Calculated properties

| formula | space group | system | functional | remark | surface energy per unit area [J m-2] | experiment |
|---|---|---|---|---|---|---|
| LaSbTe | P4/nmm, #129 | (100) surface, thickness t = 10.9 Å | PET-MAD-S 1.6 (machine-learned potential) | - | 0.86 | - |
| WC-type NbN | P-6m2 | (11-20) surface, 10.3 Å film | DFT (LDA) | doubtful: it includes the strain energy of another functional's geometry | 3.65 | - |
| bcc In | - | (110) surface, thickness t = 10.5 Å | DFT (LDA) | doubtful: it includes the strain energy of another functional's geometry | 0.48 | In (I4/mmm): mean surface energy = 0.63 J/m² (generally measured just below the melting point) |
| WMn | Cmmm, #65 | (010) surface, thickness t = 12.8 Å | DFT (PBEsol) | - | 3.16 | - |
| NbP | P-6m2, #187 | (11-20) surface, thickness t = 6.6 Å | PET-OMAD-S (machine-learned potential) | - | 2.40 | - |
| NbSiC₂ | P3m1, #156 | (11-20) surface, thickness t = 4.8 Å | DFT (PBE) | - | 1.89 | - |
| Au₂In₃Sn | R3m, #160 | (11-20) surface, thickness t = 7.0 Å | DFT (PBEsol) | - | 0.68 | - |
| Rb4HCl3 | P4/mmm | (110) surface, 12.9 Å film | PET-MAD-S 1.6 (machine-learned potential) | - | 0.13 | - |